{"compound": "polar orthorhombic (Pca21) HfO2 with Sr on 6.25% of the cation sites and W on 6.25% of the cation sites", "system": "unstressed, one Hf28Sr2W2O64 SQS, +P to −P along the lowest unconstrained path located, 32 f.u. switched", "method": "DFT-PBEsol", "remark": "not checked against measurements; the saddle is unconfirmed", "activation barrier for ferroelectric switching [meV per formula unit]": 20.4}